Li4CdP2 (space group Pmm2) was studied in HSE06, where its theoretical band gap Eg equals 1.88 eV.

Experiment gives BiSBr (SbSI type, Pnma) a band gap of 1.88 eV. Within G0W0 with spin-orbit coupling, bismuth thiobromide (BiSBr) (space group C2/m) is found to have a theoretical band gap Eg of 1.98 eV.

Within DD-RSH-CAM with spin-orbit coupling, K2BeGeSe4 (space group I-42m) is found to have a theoretical band gap Eg of 3.26 eV.

Within r²SCAN, Mg8PdHg (space group P4/mmm) is found to have a theoretical band gap Eg of 0.00 eV.